GGA-PBEsol predicts that Hf3Zr3O2 (C2) has an a-axis length of 9.604 angstrom, a lattice parameter b of 5.547 angstrom, a unit-cell edge length c of 5.117 angstrom, a D_calc of 10.25 g/cc, an average nearest-neighbour interatomic distance of 2.229 angstrom and an interaxial angle β in the conventional cell of 90.61 deg.
GGA-PBE predicts that ZnGePAs (R3m) (-1% equibiaxial strain in (0001)) has an a-axis length of 3.951 angstrom, a unit-cell edge length c of 19.47 angstrom, a D_calc of 4.618 g/cc, an average nearest-neighbour interatomic distance of 2.400 angstrom, a smallest first-neighbour distance of arsenic of 2.386 angstrom and a longest As–neighbour distance in the first coordination sphere of 2.411 angstrom.
PBE+D3(BJ) predicts that SnPbPAs (R3m) has an a-axis length of 4.118 angstrom, a unit-cell edge length c of 26.44 angstrom, a D_calc of 5.541 g/cc and an average nearest-neighbour interatomic distance of 2.593 angstrom.
GGA-PBE gives WNb (Pm-3m) an a-axis length of 3.241 angstrom, a D_calc of 13.50 g/cc and an average nearest-neighbour interatomic distance of 2.807 angstrom.
GGA-PBE gives Mn3La3Sb4 (Fdd2) an a-axis length of 14.24 angstrom, a lattice parameter b of 14.29 angstrom and a unit-cell edge length c of 10.02 angstrom.
PBE+D3(BJ) gives SnSSe (C2/m) an a-axis length of 13.46 angstrom, a lattice parameter b of 3.760 angstrom, a unit-cell edge length c of 6.492 angstrom, a D_calc of 5.287 g/cc, an average nearest-neighbour interatomic distance of 2.628 angstrom and an interaxial angle β in the conventional cell of 118.6 deg.
GGA-PBE gives Ti2HfBa3O9 (P4mm) (-2% [001] uniaxial strain) an a-axis length of 4.108 angstrom, a unit-cell edge length c of 12.08 angstrom, a D_calc of 6.761 g/cc, an average nearest-neighbour interatomic distance of 2.176 angstrom, a smallest first-neighbour distance of hafnium of 2.054 angstrom and a longest Hf–neighbour distance in the first coordination sphere of 2.126 angstrom.
GGA-PBE gives CrInNa2O4 (C2/m) an a-axis length of 11.01 angstrom, a lattice parameter b of 3.152 angstrom, a unit-cell edge length c of 5.487 angstrom, a D_calc of 4.891 g/cc, an average nearest-neighbour interatomic distance of 2.157 angstrom and an interaxial angle β in the conventional cell of 99.29 deg.
rVV10 gives NbVS4 (P-6m2) an a-axis length of 3.301 angstrom, a unit-cell edge length c of 12.13 angstrom, a D_calc of 3.946 g/cc, an average nearest-neighbour interatomic distance of 2.448 angstrom, a smallest first-neighbour distance of niobium of 2.488 angstrom and a longest Nb–neighbour distance in the first coordination sphere of 2.488 angstrom.
GGA-PBEsol gives SnSiSe4 (C2) (-4.5% biaxial strain in the (010) plane) an a-axis length of 5.521 angstrom, a lattice parameter b of 12.14 angstrom, a unit-cell edge length c of 10.35 angstrom, a D_calc of 4.448 g/cc, an average nearest-neighbour interatomic distance of 2.351 angstrom and a smallest first-neighbour distance of silicon of 2.264 angstrom.
GGA-PBEsol gives NaSbO2 (P4mm) (-1% biaxial strain in the (110) plane) (remark: doubtful) an a-axis length of 3.887 angstrom, a unit-cell edge length c of 3.874 angstrom, a D_calc of 5.016 g/cc and an εzz (z normal to the (110) plane) of 0.242 %.
GGA-PBE predicts that HfTiZr2O8 (I-42m) has an a-axis length of 5.062 angstrom, a unit-cell edge length c of 10.51 angstrom, a D_calc of 6.618 g/cc, an average nearest-neighbour interatomic distance of 1.990 angstrom, a smallest first-neighbour distance of oxygen of 1.863 angstrom and a longest O–neighbour distance in the first coordination sphere of 2.213 angstrom.